According to VASP (PBEsol with hybrid band edges), AlN grown in a hydrogen ambient (10^0 bar, 1180 °C, anion share 1) with Mg at a doping level of 10^15.2 cm⁻³ and given a post-growth anneal at 900 °C (remark: hydrogen from H2 or its compound with the anion, whichever gives it the lower chemical potential) has a thermal ionisation energy of the acceptor of 1.22 eV.

According to r2SCAN+rVV10, Pd₂Ag₃Au₄ (space group No. 8) has a net magnetization of 0.00 μB/atom.

At the DD-r2SCANH with spin-orbit coupling level, RbBr₂F (space group No. 187) shows a lowest direct band-to-band transition energy minus band gap in DD-r2SCANH of 0.00 eV.

At the r2SCAN level, CsTaNbS₄ (0 1 0) (space group No. 25) shows a surface formation energy of 0.30 J m-2.